Simulation summary

LAK on r²SCAN geometries gives an O atom (bonded to 2 In, 1 Ga and 1 Zn; 3.03 Å from the defect) at an O vacancy (charge 0; the missing O was bonded to 2 In and 1 Ga; nearest metals Ga at 1.9 Å, In at 1.9 Å, In at 2.4 Å, Zn at 3.3 Å and Zn at 3.4 Å) in amorphous InGaZnO4 with a low mass density of 4.75 g cm⁻³ (remark: such values missed their lab check; a learned potential made the glass; the structure isn't a minimum in HSE06) a ¹⁷O NMR quadrupolar coupling parameter C_Q of -2.12 MHz.